Compound	Space group	System	Method	Remark	Result
C7H6N4Te3	P-1	-	r2SCAN+D4	-	CBM effective mass 1.12 m_0
AlMn3B4	#47	under biaxial strain of -2% in the (001) plane	SevenNet-l3i5 (machine-learned potential)	doubtful: it relaxed to a cell whose proportions differ from the given one's by over 8%	strain energy 8.219 meV per atom; avg. in-plane stress (+ = tension) -7.716 GPa
Mn2BaAs2	#139	under biaxial strain of -1% in the (100) plane	GGA-PBEsol	-	cell volume per atom 20.6 Å^3/atom
GaAl2Cr6B6	#12	under biaxial strain of +2% in the (100) plane	r²SCAN	-	a-axis length 6.498 Å; unit-cell parameter b 11.20 Å; lattice parameter c 4.207 Å; ρ_calc 5.750 g/cm^3; average nearest-neighbor distance ⟨d_NN⟩ 2.021 Å; smallest first-neighbour distance of aluminum 2.297 Å
Mn3Pt	P-4m2	+4.5% biaxial strain in the (100) plane, other dimensions held	MACE-MPA-0 (machine-learned potential)	doubtful	strain energy 46.35 meV per atom; avg. in-plane stress (+ = tension) 11.07 GPa
In2O3	C2/m	-3% biaxial strain in the (001) plane	GGA-PBEsol	doubtful	directionally averaged hole effective mass (harmonic mean) 1.820 m_0
ordered Ge1.75Si0.25C	#156	-	HSE12	-	density of states N(E) averaged over approximately E_F ± 0.4 eV 0.119 states/eV per atom
antifluorite IrK2Br6	-	-	AM05	-	density of states N(E) averaged over approximately E_F ± 0.2 eV 0.909 states/eV per atom